{"formula": "rhombohedral Sr₂Br₃", "sg": "R3", "xc": "HSEsol", "magnetic moment [μB per atom]": 0.00}
{"formula": "orthorhombic ThTaON₂", "sg": "Pnma", "xc": "DFT-r2SCAN", "magnetic moment [μB per atom]": 0.00}
{"formula": "rhombohedral Gd₂Fe₉Al₈", "sg": "R3̄m", "xc": "DFT-r2SCAN", "magnetic moment [μB per atom]": 0.21}
{"formula": "cubic ZrNbZn₆", "sg": "Fm3̄m", "xc": "DFT-r2SCAN", "magnetic moment [μB per atom]": 0.00}
{"formula": "SrNdTi2O6", "sg": "Pmn21", "xc": "DFT-PBE", "remark": "4f moments left out", "magnetic moment [μB per atom]": 0.00}
{"formula": "tetragonal Ce₂AuN₂Br", "sg": "P4/nmm", "xc": "DFT-r2SCAN", "magnetic moment [μB per atom]": 0.00}
{"formula": "orthorhombic TlLaMg₂O₅", "sg": "Cmcm", "xc": "DFT-r2SCAN", "magnetic moment [μB per atom]": 0.00}
{"formula": "monoclinic Na₃Cr₂Ti₃O₁₀", "sg": "P2/m", "xc": "r2SCAN+U", "magnetic moment [μB per atom]": 0.00}